Simulation summary

compound & method & 6d-projected local density of states at the Fermi level per eV per thorium atom & 5f-projected local density of states at the Fermi level per eV per thorium atom & 3d-projected local density of states at the Fermi level per eV per iron atom \\
\hline
CaCu5-type ThFe$_5$ & r²SCAN & 0.42 & 0.18 & 0.54 \\